Computed values

Crystal; Symmetry; Functional; Remark; Result
Li₂CdSnBr₆; No. 146; r2SCAN+rVV10; -; "hole effective mass in the ab plane 2.3 m₀; c-axis hole effective mass 4.1 m₀"
Sc₂MgIr₃; No. 65; r2SCAN meta-GGA; -; cell volume per atom 15.9 Å^3/atom
Mg₃Ni₂RhIn₃; No. 189; r2SCAN meta-GGA; -; "width of the hyperbolic frequency range 0.00 eV; average interband dielectric loss factor ε″ over the 800–2500 nm band 38"
BaAu2SnS4; C2221; r2SCAN+rVV10 shifted to the HSE06 gap; -; "refractive index na at 589 nm 3.07; refractive index at 589 nm for light polarized along b 2.75; RI at 589 nm (along c) 3.08"
GaAlTe₂; No. 62; r2SCAN+rVV10; -; "C11 56.7 GPa; C12 15.1 GPa; C13 8.2 GPa; C22 71.3 GPa; C23 22.9 GPa; C33 44.9 GPa"
CsAgTiCl6; P312; r2SCAN+rVV10; -; "Cl quadrupolar coupling constant CQ (absolute value) 15.9 MHz; highest ν_NQR(Cl) 8.15 MHz"
La₆Sb₃P₂Te; No. 12; r2SCAN+rVV10; -; "visible light transmission (VLT) through a 10 nm film 45 %; width of the hyperbolic frequency range 0.00 eV; average interband dielectric loss factor ε″ over the 800–2500 nm band 2.5"
Zr13S24; P-1; HSE06 hybrid DFT; -; computed band gap Eg 0.00 eV
Sc₆Si₂Se₃S; No. 12; r2SCAN meta-GGA; -; "ε″ (interband, 0.5 eV) 8.0; ε″ (interband, 0.75 eV) 5.7; ε″ (interband, 1 eV) 6.4; ε″ (interband, 1.25 eV) 9.4; ε″ (interband, 1.5 eV) 11; ε″ (interband, 2 eV) 12"
Cs₂LiHSe; No. 38; r2SCAN with spin–orbit coupling; -; "energy separation of the spin-split valence bands 83 meV; conduction-electron spin splitting 5 meV"
Fe₃Pd₂; No. 123; r2SCAN meta-GGA; -; "average QTAIM atomic volume of Fe 11.4 Å³; average QTAIM atomic volume of Pd 16.4 Å³"
SiSeS; No. 12; GW (G0W0@r2SCAN); -; "computed smallest direct gap 4.52 eV; QP renormalization factor Z_VBM 0.78; quasiparticle weight at the conduction band minimum 0.81; computed band gap in the presence of spin-orbit coupling 4.11 eV; computed lowest direct bandgap including spin-orbit interaction 4.52 eV"
Ni₂Pd; No. 227; r2SCAN meta-GGA; -; cell volume per atom 12.1 Å^3/atom
Cs₂NaAlP₂; No. 72; r2SCAN+rVV10; -; "occupation n_5p per Cs atom 5.9; occupied Cs 5p band centre relative to the VBM -9.54 eV; occupation n_3p per Al atom 1.9; occupation n_3p per P atom 4.5; occupied P 3p band centre relative to the VBM -1.37 eV"
KTlMg₂F₆; No. 123; r2SCAN shifted to the HSE06 gap; -; "n∞ 1.61; electronic dielectric constant 2.59; optical constant n at 589 nm 1.63; long-wavelength Δn 0.011; birefringence at a wavelength of 589 nm 0.013; νd 45"
CaV₄O₁₀; No. 25; r2SCAN+U shifted to the HSE06 gap; -; "computed offset of the absorption onset above the band gap 0.05 eV; threshold energy for direct absorption of 10 per micrometer 4.17 eV; absorption coefficient at 589 nm from direct transitions 2.1 per μm; ideal PCE at 0.5 μm absorber thickness (direct transitions only) 10.6 %"
PdPtAuZn; No. 99; r2SCAN meta-GGA; -; "ε″ (interband, 3 eV) 9.8; ε″ (interband, 5 eV) 5.4"
CsPdCl₃; No. 72; r2SCAN+rVV10; -; "average QTAIM atomic volume of Cs 36.0 Å³; average QTAIM atomic volume of Pd 22.0 Å³; average QTAIM atomic volume of Cl 30.1 Å³"
NiAs-type PtSn; P63/mmc; r2SCAN meta-GGA; -; "volume-specific absorption cross-section σ_abs/V of a small sphere in H₂O (400–700 nm) 17 μm²/μm³; volume-specific absorption cross-section σ_abs/V of a small sphere in H₂O (700–1350 nm) 7.5 μm²/μm³"
KH₂PO₃S; No. 8; r2SCAN meta-GGA; -; "electron effective mass in a direction tilted 20 degrees from the c axis 0.42 m₀; me* perpendicular to that axis 0.50 m₀"
Cs3Na2I5; Immm; r2SCAN+rVV10; -; computed lowest direct bandgap including spin-orbit interaction 4.02 eV
ScNiGe; No. 62; r2SCAN meta-GGA; -; "Ni quadrupolar coupling constant CQ (absolute value) 9.40 MHz; highest ν_NQR(Ni) 5.14 MHz; Vzz at the Ge nucleus 6.35 ×10²¹ V/m²; ηQ(Ge) 0.39; Ge quadrupolar coupling constant CQ (absolute value) 30.1 MHz; highest ν_NQR(Ge) 4.96 MHz"
Sc₆Co₅Cu; No. 71; r2SCAN meta-GGA; metallic, and in good metals electrons carry most of the heat; "ratio of bulk modulus to shear modulus 1.57; longitudinal wave speed cL 5.68 km/s; shear-wave speed cs 3.34 km/s; average sound speed v_avg 3.70 km/s; T_Debye 438 K; minimum lattice contribution to the thermal conductivity 1.1 W/(m K)"
CsAcTe₄; No. 125; r2SCAN+rVV10; -; cell volume per atom 40.9 Å^3/atom